DFT results

[DFT (r2SCAN)] BaYCuS3 (barium yttrium copper sulfide) (Cmcm): ionisation energy of a hydrogen-like donor = 58.2 meV, a_B* of a hydrogen-like donor = 8.9 Å, static relative permittivity ε_r screening a point charge = 14.1
[DFT (r2SCAN)] YMoC2 (yttrium molybdenum carbide) (Pnma), (102) surface plane: work function Φ = 3.26 eV
[a search for hops corrected in HSE06 (with a learned potential, which alone relaxed some or all structures)] scheelite-type yttrium orthoarsenate: HSE06-calculated migration energy E_m for 3D diffusion of H_i = 0.493 eV
[r2SCAN+D4] Bi2AlS4Br (Pm): total magnetic moment per atom = 0.00 μB/atom